{"formula": "tetragonal Si11C", "sg": "No. 115", "case": "neutral Si vacancy defect (v_Si) (site 5 of 6), in the silicon-rich limit, using a cell of 48 atoms", "xc": "HSE06", "remark": "doubtful: it includes the strain energy of another functional's geometry", "E_f [eV]": 3.71}
{"formula": "orthorhombic zirconium monogermanide", "sg": "No. 62", "case": "(001) surface plane, 13.4-Å-thick slab", "xc": "TASK", "electronic DOS in a window of about ±0.2 eV centered on the Fermi energy [states/eV per atom]": 0.398}
{"formula": "WRuGe2", "sg": "Fm-3m", "case": "neutral W-on-Ru antisite, 32-atom cell", "xc": "WC", "electronic DOS in a window of about ±0.4 eV centered on the Fermi energy [states/eV per atom]": 0.836}
{"formula": "rhombohedral RhPd3Te6", "sg": "No. 146", "case": "Br on the Te site (Br_Te) (site 2 of 2), substituted fraction x = 1/18", "xc": "r²SCAN", "energy of substitution [eV]": -0.19}
{"formula": "monoclinic FrRbCu2Te2", "sg": "No. 8", "xc": "r2SCAN+rVV10", "formation energy from the elements [eV per atom]": -0.68}
{"formula": "orthorhombic Mn5PtC2", "sg": "No. 71", "xc": "MACE-MPA-0 (machine-learned potential)", "formation energy from the elements [eV per atom]": -0.18}
{"formula": "Hf3RuPd2", "case": "(110) film, about 9 Å thick, with Pt for the outermost Pd", "xc": "BEEF-vdW", "electronic DOS in a window of about ±0.2 eV centered on the Fermi energy [states/eV per atom]": 0.807}
{"formula": "monoclinic Sr4BiSbBr2", "sg": "No. 11", "xc": "MACE-MPA-0 (machine-learned potential)", "mean atomic volume [Å3/atom]": 38.7}
{"formula": "tetragonal TiAu2Cu", "sg": "No. 123", "case": "Hg on the Au site (Hg_Au), substituted fraction x = 1/16", "xc": "PBEsol", "energy of substitution [eV]": 0.50}
{"formula": "monoclinic InGa2AlS6", "sg": "No. 15", "case": "(001) surface plane, 12.4-Å-thick slab", "xc": "PBEsol", "γ_surf [J/m^2]": 0.47}
{"formula": "orthorhombic LaGa4Al", "sg": "No. 63", "case": "(110) surface plane, 4.3-Å-thick slab", "xc": "HSE06", "electronic DOS in a window of about ±0.2 eV centered on the Fermi energy [states/eV per atom]": 0.409}
{"formula": "SiS", "sg": "Cmc21", "case": "sheet, 4 layers", "xc": "rVV10", "energy of cleavage [J/m^2]": 0.34}
{"formula": "InPbClI2", "sg": "Cmcm", "case": "sheet, 1 layer", "xc": "SOGGA", "me* [m0]": 0.48}
{"formula": "trigonal SrRhO6At", "sg": "No. 149", "case": "(11-20) surface plane, 5.4-Å-thick slab", "xc": "SCAN+rVV10", "electron affinity (EA) [eV]": 4.52}
{"formula": "SiO2", "sg": "Fd-3m", "xc": "r²SCAN", "remark": "doubtful", "hole eff. mass (directional harmonic avg.) [m0]": 1.542}
{"formula": "rhombohedral Gd3YO6", "sg": "No. 148", "xc": "TASK", "highest spin moment of any atom [Bohr magnetons]": 6.748}
{"formula": "monoclinic Ga4Al2N3P3", "sg": "No. 3", "case": "Sn on the P site (Sn_P) (next to 4 Ga), substituted fraction x = 1/6", "xc": "r²SCAN", "energy of substitution [eV]": 3.25}
{"formula": "MoSTe", "sg": "Pmmn", "case": "sheet, 1 layer", "xc": "MS-PBEl", "E_vac − E_VBM [eV]": 5.12}
{"formula": "cubic Ti3Ga2O", "sg": "No. 213", "case": "Pb on the Ga site (Pb_Ga), substituted fraction x = 1/8", "xc": "PBEsol", "electronic DOS in a window of about ±0.4 eV centered on the Fermi energy [states/eV per atom]": 0.446}
{"formula": "tetragonal Y5SnSe4", "sg": "No. 87", "xc": "HISS", "electronic DOS in a window of about ±0.4 eV centered on the Fermi energy [states/eV per atom]": 0.350}
{"formula": "trigonal BaFeO6I", "sg": "No. 149", "case": "neutral native I interstitial (I_i), 27-atom supercell", "xc": "PBEsol+DMFT", "remark": "not the ground state", "largest long-lived d-shell local moment in the paramagnetic state [Bohr magnetons]": 4.711, "largest instantaneous d-shell moment m_inst [Bohr magnetons]": 4.739}
{"formula": "orthorhombic V3B4", "sg": "No. 71", "measured": "formation enthalpy = -486.6 kJ/mol (298 K)", "xc": "MACE-MPA-0 (machine-learned potential)", "formation energy from the elements [eV per atom]": -0.82}
{"formula": "monoclinic Fe2Pd8Al", "sg": "No. 12", "xc": "EAM (force field)", "minimum optical phonon frequency ω_min at the Γ point (imaginary modes negative) [cm⁻¹]": 84.35}
{"formula": "D022 WNi3", "xc": "MACE-MPA-0 (machine-learned potential)", "K0 [GPa]": 254}